crystal; space group; system; method; remark; result
Pd2Co2SiGe; #187; -; DFT (r2SCAN); not the ground state; total magnetic moment per atom 0.50 μ_B/atom
WSSe; #164; +1.5% [11-20] uniaxial strain; PBE+D3(BJ); -; "strain energy 2.713 meV per atom; uniaxial stress (tension positive) 3.088 GPa"
SnCuAg2; #25; +0.5% [001] uniaxial strain; TPSS; -; average DOS within approximately ±0.2 eV of the Fermi level 0.271 states/eV per atom
Bi2O3; Pn-3m; -; WC; doubtful; average DOS within approximately ±0.2 eV of the Fermi level 0.374 states/eV per atom